First-principles data

compound; symmetry; case; theory; result
Y6C3Se2S; C2/m; +1.5% biaxial strain in the (001) plane; DFT (LDA); average DOS within approximately ±0.4 eV of the Fermi level 0.155 states/eV per atom
Nb1 Ta3 W2 Zn2; I4mm; -; DFT (PBEsol); "average DOS within approximately ±0.4 eV of the Fermi level 0.496 states/eV per atom; GH 95.65 GPa; isotropic Young's modulus in the Voigt–Reuss–Hill (VRH) scheme 248.8 GPa; maximum zone-centre phonon frequency ω_max of the modelled cell 231.8 cm⁻¹; mixing enthalpy with respect to P4/mmm Nb2WZn and P4/mmm Ta2WZn 0.184 meV/atom; Hill-averaged Poisson ratio 0.301"